compound & case & theory & remark & QTAIM charge of the reacting Cu atom at the transition state [e] & QTAIM charge of the reacting Hf atom at the transition state [e] & QTAIM charge of the reacting O atom at the transition state [e] \\
\hline
bare Cu(111) & reaction HfCp(OMe)3 → Hf(C5H5)(OMe)2* + OMe* (HfCp(OMe)3 = (cyclopentadienyl)trimethoxohafnium) at a full inhibitor layer of acetic acid (bound by AcOH → C2H3O2* + ½ H2; 6.7 per nm²), 1.48 nm² cell & r²SCAN+rVV10 & an unconfirmed saddle; the inhibitors move aside, over an unknown barrier & 0.29 & 2.59 & -1.14 \\